Calculated properties

optPBE-vdW run on ordered Fe6GaSi0.5Ge0.5 in I4/mmm, no. 139, no spin (remark: doubtful: it includes the strain energy of another functional's geometry) finished: energy relative to the ferromagnetically initialized state = 255.1 meV per Fe atom
LDA run on Hf2NbFe4Ge4 in Immm, no spin (remark: doubtful: it includes the strain energy of another functional's geometry) finished: energy relative to the ferromagnetically initialized state = -124.0 meV per Fe atom
LAK run on Fe6CdSi in R-3m, no spin (remark: doubtful: it includes the strain energy of another functional's geometry) finished: energy relative to the ferromagnetically initialized state = 1178 meV per Fe atom
LDA run on Fe3Pd5 in Cmmm, no. 65, spins alternating (100) planes (remark: doubtful: it includes the strain energy of another functional's geometry) finished: energy relative to the ferromagnetically initialized state = 30.01 meV per Fe atom
r2SCAN run on Fe2Pd7 in Fmmm, spins alternating (010) planes (remark: doubtful: it includes the strain energy of another functional's geometry) finished: energy relative to the ferromagnetically initialized state = 64.49 meV per Fe atom